YMgTlCl6 [P312] was studied in DFT (PBEsol), where its lowest zone-centre optic mode frequency (negative when imaginary) equals 33.82 cm⁻¹, its average high-frequency dielectric constant equals 3.133, its mean long-wavelength refractive index equals 1.770 and its optical anisotropy Δn (n_e − n_o) equals -0.013.
Sr2PtPd [Fm-3m] was studied in OFR2, where its cell volume per atom equals 24 Å3/atom.
ZrInCsF6 [C2] was studied in optB88-vdW (remark: doubtful: it relaxed to a cell whose proportions differ from the given one's by over 8%), where its cell volume per atom equals 23 Å3/atom.
Within DFT (r2SCAN), Ga3Fe2 [P-3m1] is found to have a lowest zone-centre optic mode frequency (negative when imaginary) of 85.34 cm⁻¹.
Within DFT (r2SCAN), rock-salt magnesium selenide [Fm-3m] ((001)-plane biaxial strain: -3%) is found to have a calculated band gap of 2.3 eV. Experiment gives unstrained MgSe (zinc blende, F-43m) a band gap of 4.05 eV (300 K).
Within DFT (r2SCAN), CuPtRuTi [Pmmm] is found to have a cell volume per atom of 14 Å3/atom.
Within DFT (PBEsol), PtMgSrGe2 [I-4m2] is found to have a cell volume per atom of 20 Å3/atom.
MnCd2S3 [P63mc] was studied in MACE-MPA-0 (machine-learned potential) (remark: not the ground state; without LO-TO splitting), where its ω_max(Γ) equals 295 cm⁻¹.
ordered Mg0.25Zn0.75S0.5Se0.5 [Pm] was studied in DFT (r2SCAN), where its density equals 4.190 g/cm^3, its ⟨d_NN⟩ equals 2.392 Å, its unit-cell parameter a equals 6.847 Å, its b lattice parameter equals 3.949 Å, its unit-cell parameter c equals 6.876 Å and its angle between the a and c axes of the conventional cell equals 109.4 degrees.
Zn2AgPt [Fm-3m] was studied in DFT (PBEsol), where its density of states within about 0.2 eV of the Fermi energy equals 0.299 states/eV per atom, its mean Fermi speed equals 11.14 10⁵ m/s, its arithmetic mean of the Voigt and Reuss shear moduli equals 30.12 GPa, its E_Hill equals 84.90 GPa, its elastic stiffness constant C11 equals 162.3 GPa and its elastic stiffness constant C12 equals 153.2 GPa.
α-germanium selenide (-1.5% biaxial strain in (001), no Poisson relaxation) was studied in r2SCAN+rVV10, where its E(ε) − E(0) equals 2.864 meV per atom and its average in-plane stress (σ_xx + σ_yy)/2 (tensile > 0) equals -1.345 GPa.
Ga2Zn2O5 [R3m] was studied in r2SCAN+D4, where its cell volume per atom equals 11 Å3/atom.
Within CHGNet 0.3.0 (machine-learned potential), famatinite In0.25Ga0.75As (at 3 GPa) is found to have a lowest zone-centre optic mode frequency (negative when imaginary) of 37.98 cm⁻¹.
Within hybrid DFT (HSE06), Pb2Ba2As2O [I4/mmm] (remark: without LO-TO splitting) is found to have an ω_max(Γ) of 199 cm⁻¹.
Within DFT (r2SCAN), LiHfIrGe [F-43m] (+3% shear strain between [001] and [110]) is found to have an E(ε) − E(0) of 4.608 meV per atom and a shear stress τ of 3.273 GPa.
ZnPt2ScCa [I-4m2] was studied in SevenNet-0 (machine-learned potential), where its elastic stiffness constant C44 equals 22.60 GPa and its Poisson's ratio (Voigt–Reuss–Hill average) equals 0.410.
Within HSE12, WFr2OCl5 [I4mm] ((001)-plane biaxial strain: +3%) is found to have a cell volume per atom of 34 Å3/atom.
SnMo2TiS8 [P2/m] was studied in rVV10, where its cell volume per atom equals 20 Å3/atom.
Al2CaSb2 [R-3m] was studied in PET-OMAD-S (machine-learned potential), where its cell volume per atom equals 28 Å3/atom.
Hg3AuPt2 [P4/mmm] (at 3 GPa) was studied in DFT (r2SCAN), where its cell volume per atom equals 18 Å3/atom.
CsKCd2SPo2 [Cm] (+3.6% biaxial strain in the (001) plane) was studied in HLE17, where its calculated band gap equals 1.6 eV.
Within DFT (PBEsol), B2 WMo [Pm-3m] is found to have a ρ(300 K) of 6 micro-ohm cm.
ordered Mg0.5Zn0.5Se [P3m1] was studied in PET-OMAD-S (machine-learned potential), where its E_f equals -0.9 eV/atom.
ordered Si0.5Sn0.5 [Pmma] was studied in DFT (r2SCAN), where its unit-cell parameter a equals 4.182 Å, its b lattice parameter equals 4.257 Å, its unit-cell parameter c equals 6.056 Å, its density equals 4.522 g/cm^3, its ⟨d_NN⟩ equals 2.521 Å and its smallest first-neighbour distance of silicon equals 2.441 Å.